First-principles data

We ran r2SCAN meta-GGA on CuPt-type In₀.₅Al₀.₅P (1.5 GPa) and found that its volume is 22.6 Å³/atom.

We ran EAM (force field) on intermetallic Ta₂Al₃Co₃ in C222 (remark: doubtful: it relaxed to a cell whose proportions differ from the given one's by over 8%) and found that its volume is 14.5 Å³/atom.

When Ga₃In₂As₄Sb in R3m is calculated with PET-OMat-S+D3(BJ) (machine-learned potential), the volume is 26.4 Å³/atom.

We ran r2SCAN meta-GGA on KLi2Sb in R3m and found that its volume is 30.5 Å³/atom.